[r2SCAN molecular dynamics] bare a-Al2O3, one impact of a neutral 15 eV Ar atom, perpendicular impact, aimed 0.79 Å laterally from an O atom lying 0.6 Å beneath the top and 0.88 Å from an Al atom 1.2 Å beneath the top, 0 K slab (remark: the total energy wasn't well conserved; one trajectory, not a mean; a learned potential made the glass): max. recoil energy (target Al atoms) = 2.63 eV, max. recoil energy (target O atoms) = 3.01 eV